Simulation summary

With learned potential, on a structure that it relaxed and DFT didn't, we obtain for the (100) surface of FeTiN2 in Fd-3m (slab: large) an adsorption energy of F by a learned potential, on a structure that it relaxed and DFT didn't of -0.85 eV.

With learned potential, on a structure that it relaxed and DFT didn't, we obtain for the (231) surface of Mn5Al8 in I4/m (slab: large) an adsorption energy of F by a learned potential, on a structure that it relaxed and DFT didn't of -1.26 eV.

With learned potential, on a structure that it relaxed and DFT didn't, we obtain for a (10-11) slab of rhombohedral NiCo3Sn6Te6 in R-3, rhombohedral (slab: large) an adsorption energy of F by a learned potential, on a structure that it relaxed and DFT didn't of -0.69 eV.

Calculations on a (231) slab of tetragonal W5Al8 in I4/m, tetragonal (slab: large) with learned potential, on a structure that it relaxed and DFT didn't yield an adsorption energy of F by a learned potential, on a structure that it relaxed and DFT didn't of -1.54 eV.